DFT results

Zr4NiZn3 in P4/mmm, (110) surface, 11.5 Å film / HSE06 / electronic DOS in a window of about ±0.2 eV centered on the Fermi energy 0.700 states/eV per atom
Y3ScAg2 in No. 123, (110) facet, t_film = 5.0 Å / mBEEF / electronic DOS in a window of about ±0.2 eV centered on the Fermi energy 1.150 states/eV per atom
TaW2Mo in No. 44, (010) facet, t_film = 6.7 Å / r2SCAN (remark: doubtful) / electronic DOS in a window of about ±0.2 eV centered on the Fermi energy 0.881 states/eV per atom
Mn2Fe3Al4 in No. 164, (10-10) facet, t_film = 7.1 Å / PBEsol / electronic DOS in a window of about ±0.2 eV centered on the Fermi energy 0.844 states/eV per atom / spin polarisation near the Fermi level -29.58 % / maximum local spin moment 3.533 μ_B
Mg2Au3Bi in No. 123, (110) facet, t_film = 9.4 Å / PBEsol (remark: doubtful) / electronic DOS in a window of about ±0.2 eV centered on the Fermi energy 0.318 states/eV per atom
NbMo6 in No. 166, (0001) facet, t_film = 19.1 Å / LDA / electronic DOS in a window of about ±0.2 eV centered on the Fermi energy 0.714 states/eV per atom
MgY6Ru5 in No. 71, (001) facet, t_film = 14.4 Å / PBEsol / electronic DOS in a window of about ±0.2 eV centered on the Fermi energy 0.804 states/eV per atom
Mg4Sc5Ni in P4/mmm, (101) surface, 12.6 Å film / HSE06 / electronic DOS in a window of about ±0.2 eV centered on the Fermi energy 0.559 states/eV per atom / spin polarisation near the Fermi level 6.00 % / maximum local spin moment 0.812 μ_B
PtSi, (101) slab, thickness t ≈ 8 Å / HSE06 / electronic DOS in a window of about ±0.2 eV centered on the Fermi energy 0.359 states/eV per atom
Ti2Ni3Cu3 in R32, (10-10) surface, 7.8 Å film / SOGGA / electronic DOS in a window of about ±0.2 eV centered on the Fermi energy 0.713 states/eV per atom
FeAlGe in No. 129, (001) facet, t_film = 5.5 Å / r2SCAN+rVV10 / electronic DOS in a window of about ±0.2 eV centered on the Fermi energy 0.738 states/eV per atom
Pd6SnSb2 in P-62m, (10-10) surface, 19.3 Å film / r2SCAN+SOC / electronic DOS in a window of about ±0.2 eV centered on the Fermi energy 0.352 states/eV per atom
MgFe4Rh5 in P4/mmm, (110) surface, 6.3 Å film / HSE06 / electronic DOS in a window of about ±0.2 eV centered on the Fermi energy 0.323 states/eV per atom / spin polarisation near the Fermi level -41.77 % / maximum local spin moment 3.675 μ_B
CrCoB in No. 69 / PBEsol / electronic DOS in a window of about ±0.2 eV centered on the Fermi energy 0.861 states/eV per atom / spin polarisation near the Fermi level -3.36 % / maximum local spin moment 0.707 μ_B
SrCaAuAg in No. 216, (110) facet, t_film = 5.2 Å / MS0 (remark: doubtful) / electronic DOS in a window of about ±0.2 eV centered on the Fermi energy 0.714 states/eV per atom
Sc3CAs in No. 63, (100) facet, t_film = 3.5 Å / vdW-DF2 / electronic DOS in a window of about ±0.2 eV centered on the Fermi energy 1.253 states/eV per atom